{"formula": "Si(100)-(2×1):F with F–Si–Si–F dimers", "case": "C atom (bonded to H, N and C; one of 2 alike) of intact adsorbed pyridine, coverage 0.85 per nm²", "xc": "PBEsol ΔSCF on r2SCAN+rVV10 geometries", "remark": "at best metastable, as a reacted form is lower; less sure, as electrons probably drifted into a level that the hole pulls down", "core-level C 1s binding energy (from the vacuum level of the adsorbate-free surface, calibrated to one measured line) [eV]": 292.02}
{"formula": "α-cristobalite SiO2(101) with 4.9 Q³ silanols/nm²", "case": "C atom (in C9H24HfN3O3; bonded to 2 H, N and C; one of 2 alike) of the adsorbed product of the step O-Hf(NEtMe)3* + O3 → O-Hf(NEtMe)2(NMeCHMe-OOOH)* (earlier: Hf(NEtMe)4 binds at O-H and loses NEtMe as HNEtMe), coverage 0.61 per nm²", "xc": "r2SCAN ΔSCF on r2SCAN+rVV10 geometries", "remark": "its lab check passed, but had no case like this; the product may have lower forms", "core-level C 1s binding energy (from the vacuum level of the adsorbate-free surface, calibrated to one measured line) [eV]": 290.75}
{"formula": "hydroxylated (-111) face of monoclinic-phase HfO2 bearing 2.3 terminal and 2.3 bridging OH groups per square nanometer", "case": "C atom (in C3H7Cl2Si; bonded to 2 H, C and Si) of the adsorbed product of the step O-H* + Si(nPr)Cl3 → O-Si(nPr)Cl2* + HCl, coverage 0.76 per nm²", "xc": "PBEsol ΔSCF on r2SCAN+rVV10 geometries", "remark": "its lab check passed, but had no case like this; the product may have lower forms", "core-level C 1s binding energy (from the vacuum level of the adsorbate-free surface, calibrated to one measured line) [eV]": 288.59}
{"formula": "bare Mo(110)", "case": "C atom (bonded to 2 H and 2 C; C-C 1.51 to 1.52 Å) of intact adsorbed BuNH2, coverage 0.89 per nm²", "xc": "r2SCAN ΔSCF on r2SCAN+rVV10 geometries", "remark": "its lab check passed, but had no case like this", "core-level C 1s binding energy (from the Fermi level, calibrated to one measured line) [eV]": 285.04}
{"formula": "adsorbate-free Ru (0001) facet", "case": "C atom (bonded to O and W; one of 3 alike) of intact adsorbed W(CO)6, coverage 0.99 per nm²", "xc": "RPBE ΔSCF on r2SCAN+rVV10 geometries", "remark": "its lab check passed, but had no case like this; at best metastable, as a reacted form is lower", "core-level C 1s binding energy (from the Fermi level, calibrated to one measured line) [eV]": 285.60}
{"formula": "Al2O3(0001) (α phase, clean surface)", "case": "C atom (bonded to 3 C and Ru; one of 2 alike) of intact adsorbed Ru(EtCp)2, coverage 0.73 per nm²", "xc": "HSE06 ΔSCF on r2SCAN+rVV10 geometries", "remark": "its lab check passed, but had no case like this", "core-level C 1s binding energy (from the vacuum level of the adsorbate-free surface, calibrated to one measured line) [eV]": 290.43}